Computed values

At the r2SCAN with HSE06 band edges level, Si_Al in AlV₃O₉ in C2/c, no. 15 (in the growth that favours it most) (remark: further charges may be stable) shows a formation energy ΔEf with the Fermi level at the center of the bandgap of 0.11 eV. According to r2SCAN with HSE06 band edges, Mn_Sn in Sn₂O(CN₂) in Pccn, no. 56 (in equilibrium with the phases into which the crystal would decompose) has a formation energy ΔEf with the Fermi level at the center of the bandgap of 0.86 eV.